DFT results

Q: What does r2SCAN+rVV10 give for vacancy-compensated Ba-doped Pca2₁ Hf0.5Zr0.5O2, Ba on 3.12% of cation sites and vacancies on 1.56% of O sites ((111) film at +1% biaxial strain, one quasi-random Zr16Hf15BaO63 cell)?
A: The effective coordination number (ECN) of O is 3.3 and the mean O bond length is 2.141 Å.

Task: estimate the r2SCAN on r2SCAN+rVV10 geometries result for a C atom (bonded to 3 H and Ga; one of 2 alike) of intact adsorbed GaMe3 on bare, unpassivated (100) TiN (coverage 0.86 per nm²) (remark: the hole is probably overscreened in this small cell).
Answer: atoms-in-molecules (AIM) charge on C with the core vacancy present and its charge counted -1.26 e and Bader electrons gained by the adsorbate upon core-hole creation (overestimates the charge transfer) 0.44

Task: estimate the DFT (r2SCAN) result for W segregant at the coincidence interface between Rh(111) and β-Si3N4(0001) (substituting on the most open Rh site, one solute atom per 1.56 nm², matched at 25:3 surface cells, rotated by 30°, Si3N4 strained by 2% and 2%) (remark: not checked against measurements; an idealized interface, with no sites tried inside the Si3N4).
Answer: solute binding energy relative to a substitutional site in bulk Rh, negative if bound 0.61 eV

Task: estimate the rev-vdW-DF2//r2SCAN+rVV10 result for the removal of one surface atom as Rh(g) on initially unpassivated rhodium (111) surface with hydrogen adsorbed to an areal density of 4.0 atoms/nm² (0.75 nm² cell) (remark: not checked against measurements; an upper bound; its electronic state is in doubt; r2SCAN+rVV10's magnetism here may be an artefact).
Answer: removal energy of the most easily removed site found, with surface species providing any ligands 7.35 eV

Task: estimate the hybrid DFT (HSE06) result for Re on W's site in free-standing monolayer WSSe (Janus 2H) (remark: a hybrid suits the metal reservoir poorly; not checked against measurements).
Answer: defect formation energy in the neutral charge state, with chemical potentials set by hcp Re and bcc W 1.65 eV

Task: estimate the DFT (r2SCAN) result for chlorine substituting for aluminum at the (211) twin boundary in θ-CuAl2 (substituting for Al on the boundary plane, one solute atom per 0.74 nm²) (remark: not checked against measurements; the solute relaxes over 1 Å off that site).
Answer: E_seg vs. substitutional solute in bulk CuAl2 (E_seg < 0: segregation favored) -0.38 eV

Q: What does PBE0-D3(BJ)//ωB97X-D3(BJ) give for electron-impact dissociative attachment of IrO2F2 gas forming IrOF2 and O⁻ (remark: not checked against measurements)?
A: The 0 K thermochemical limit for the reaction is 1.77 eV.

Task: estimate the rev-vdW-DF2 on r2SCAN+rVV10 geometries result for one Cd atom on a perfect, vacancy-free 1T-ZrS2 ML sheet (freestanding) (remark: the same calculation in r2SCAN+rVV10 missed its lab check; may not be converged).
Answer: binding energy at the most stable site, relative to the free atom (positive = bound) 0.18 eV and saddle-point energy for permeation relative to the free atom 3.71 eV